When LiMnAu6 (space group Fm-3m) is calculated with DFT (r2SCAN), the B_0 is 126 GPa. We ran phonons alone in r2SCAN, at 300 K on AcNiGe2Si (space group I4mm) and found that its r2SCAN electron mean free path at 300 K is 15.0 nm. When Li2BaTe2 (space group Pnma) is calculated with DFT (r2SCAN), the B_0 is 29 GPa. When ZnO (space group P42/mnm) is calculated with DFT (r2SCAN), the computed direct band gap is 1.21 eV. When ZnO (wurtzite, P63mc) is measured, the band gap is 3.2 eV. When an Y2InSi2(3 0 1) slab (space group P4/mbm) is calculated with DFT (r2SCAN), the E_surf is 1.1 J/m^2. When Sc5CS4 (space group I4/m) is calculated with DFT (r2SCAN), the mass per unit volume is 3.60 g/cm^3, the energy above the convex hull of competing phases is 23 meV/atom, the cohesive energy is 5.84 eV per atom and the density of states at the Fermi level is 0.44 per eV per atom. We ran DFT (r2SCAN) on GaS2 (space group R3m) (wavelength: 633, thickness: 10) and found that its a* is 10, its CIE 1976 colour parameter b* is 7, its chroma is 12, its solar absorptance of a flat surface is 73 %, its T_vis (daylight, 10 nm thick film) is 87 % and its bandwidth of hyperbolic dispersion is 0.64 eV. We ran phonons at Γ and the response to a field (r2SCAN+rVV10) on Cu2CdP8 (space group P21/c) (temperature: 300, bands: hse06, carriers: holes, doping: 19) and found that its ε_s (AMSET input) is 18.1 and its effective polar-optical-phonon (POP) energy is 9 meV. When Si5C2N4 (space group Cm) (temperature: 300, grain: 20) is calculated with Boltzmann equation in PET-MAD, on a structure that the potential relaxed and DFT didn't, the mean LTC in 20 nm grains at 300 K from Boltzmann transport calculations using a machine-learned force field is 17.14 W m-1 K-1. When hexagonal Gd2O3 is calculated with DFT (r2SCAN), the mass per unit volume is 8.49 g/cm^3. Experimentally, Gd2O3 (cubic D5_3, Ia-3) has a density of 7.407 g/cm³. When half-Heusler YPtSb (temperature: 900, bands: hse06, carriers: holes, doping: 19) is calculated with phonons at Γ and the response to a field (r2SCAN), the ε_s (AMSET input) is 19.3 and the effective polar-optical-phonon (POP) energy is 19 meV. We ran phonons alone in r2SCAN, at 300 K on DyAs (space group Fm-3m) and found that its r2SCAN electron mean free path at 300 K is 29.7 nm. We ran DFT (r2SCAN) on GeSiC2 (space group Pmc21) and found that its mass per unit volume is 4.67 g/cm^3, its energy above the convex hull of competing phases is 192 meV/atom and its cohesive energy is 5.90 eV per atom. We ran r2SCAN+rVV10 on PtSnSb2 (space group P-1) and found that its magnetization M is 0.0 μ_B/atom. We ran DFT (r2SCAN) on V3N (space group R-3c) and found that its cell volume per atom is 11 Å^3/atom. When BePt3S4 (space group P42/mmc) is calculated with DFT (r2SCAN), the formation energy is -0.7 eV per atom. When baddeleyite-type NbON (space group P21/c) is calculated with r2SCAN with the gap of HSE06, with independent particles, the k_film(532 nm) is 0.00 and the refractive index n of the film at 532 nm is 3.17. We ran DFT (r2SCAN) on IrSn (space group P6/mmm) and found that its mass per unit volume is 13.04 g/cm^3, its energy above the convex hull of competing phases is 78 meV/atom, its cohesive energy is 5.37 eV per atom and its density of states at the Fermi level is 0.26 per eV per atom. We ran Boltzmann equation in r2SCAN+rVV10 on TcF4 (space group I4/mmm) (temperature: 300) and found that its average frequency-normalised phonon linewidth at 300 K (Boltzmann transport, r2SCAN) is 2.52 % and its Wigner coherence term as a fraction of the total lattice thermal conductivity at 300 K (r2SCAN, Boltzmann transport) is 4.40 %. When CaLaMg2Au3Te2 (space group P4/nmm) is calculated with DFT (r2SCAN), the mass per unit volume is 7.97 g/cm^3, the energy above the convex hull of competing phases is 77 meV/atom, the cohesive energy is 3.78 eV per atom and the density of states at the Fermi level is 0.26 per eV per atom. When a Sr3UO6(0 0 1) slab (space group P21/c) is calculated with DFT (r2SCAN), the E_surf is 1.0 J/m^2. We ran HSE06 with spin-orbit coupling on KNaSrHgSbAs (space group Pmc21) and found that its HSE06 band-gap energy (SOC included) is 0.53 eV, its HSE06 spin splitting at the valence band maximum is 16 meV, its HSE06 k-linear spin-splitting coefficient at the VBM is 1.01 eV Å, its Rashba contribution to the spin texture at the valence band edge (HSE06) is 79 %, its fraction of the valence-band-edge spin texture along a single axis (HSE06) is 91 % and its HSE06-calculated overall uniaxial share of spin polarisation at the valence band edge is 87 %. We ran DFT (r2SCAN) on Li5Ni2Si2 (space group P-3m1) and found that its elastic shear modulus is 40 GPa and its elastic modulus is 94 GPa. When Ca3Al4 (space group Immm) is calculated with DFT (r2SCAN), the mass per unit volume is 2.14 g/cm^3, the energy above the convex hull of competing phases is 54 meV/atom, the cohesive energy is 3.22 eV per atom and the density of states at the Fermi level is 0.43 per eV per atom. We ran DFT (r2SCAN) on NiPd3Cu4 (space group Im-3m) and found that its computed bandgap is 0.0 eV. When LiNi2Si (space group Fm-3m) is calculated with phonons alone in r2SCAN, at 300 K, the r2SCAN electron mean free path at 300 K is 13.7 nm. When Rb2SnTe4 (space group P21/m) is calculated with r2SCAN+rVV10, the formation energy is -0.7 eV per atom. We ran the Bethe-Salpeter equation for an X-ray absorption spectrum (on r2SCAN's bands) on (NO)(BF4) (space group P212121) (element: O) and found that its σ_abs at the first O K-edge XAS peak (BSE) is 9.20 Mb. When FeSbO4 (space group Cmmm) (temperature: 300) is calculated with Boltzmann equation in r2SCAN+U (remark: without scattering by spins), the average κ_lat (r2SCAN+U, 300 K) is 29.2 W m-1 K-1, the lattice thermal conductivity along the least conductive direction at 300 K (BTE, r2SCAN+U) is 18.18 W m-1 K-1 and the lattice thermal conductivity anisotropy κ_max/κ_min at 300 K (r2SCAN+U, BTE) is 2.30. When Mo3Al2Si4 (space group C222) is calculated with DFT (r2SCAN), the cell volume per atom is 14 Å^3/atom. When Tl2Ga3Al3Te10 (space group R32) is calculated with DFT (r2SCAN), the formation energy is -0.5 eV per atom. When NpWO6 (space group Pc) is calculated with r2SCAN+U, the B_0 is 31 GPa.